Task: estimate the DFT (r2SCAN) result for Sc6S5 in C2/m.
Answer: distance between the nearest scandium and sulfur atoms 2.52 Å

Q: What does r²SCAN+rVV10 give for CdMgTe₂ in #122?
A: The distance between the nearest magnesium and tellurium atoms is 2.78 Å and the distance between the nearest cadmium and tellurium atoms is 2.83 Å.

Task: estimate the DFT (r2SCAN) result for defect chalcopyrite ZnGa2S4 in I-4.
Answer: distance between the nearest gallium and sulfur atoms 2.28 Å and distance between the nearest zinc and sulfur atoms 2.34 Å

Task: estimate the r²SCAN+U result for brannerite-type manganese metavanadate in #12.
Answer: distance between the nearest vanadium and oxygen atoms 1.67 Å and distance between the nearest manganese and oxygen atoms 2.08 Å

Q: What does DFT (r2SCAN) give for AgAl3As2Se2 in P-4m2?
A: The distance between the nearest aluminum and selenium atoms is 2.43 Å, the distance between the nearest aluminum and arsenic atoms is 2.45 Å and the distance between the nearest silver and selenium atoms is 2.65 Å.

Task: estimate the DFT (r2SCAN) result for sodium orthoplumbate in #2.
Answer: distance between the nearest lead and oxygen atoms 2.05 Å and distance between the nearest sodium and oxygen atoms 2.28 Å

Q: What does DFT (r2SCAN) give for Ca4Bi2O9 in P-3c1?
A: The distance between the nearest bismuth and oxygen atoms is 2.07 Å and the distance between the nearest calcium and oxygen atoms is 2.30 Å.

Task: estimate the r²SCAN+U result for MnBaP₂O₇ in #2.
Answer: distance between the nearest phosphorus and oxygen atoms 1.49 Å, distance between the nearest manganese and oxygen atoms 2.09 Å and distance between the nearest barium and oxygen atoms 2.70 Å